Formula; Symmetry; Case; Theory; DOS within ~0.4 eV of E_F [states/eV per atom]; Cell spin magnetic moment [Bohr magnetons]; Maximum site-projected spin moment [Bohr magnetons]
RuCo₃Ge₃Si; R3; neutral Si on the Ru site (SiRu), supercell of 32 atoms; BEEF-vdW; 0.516; 0.002; 0.001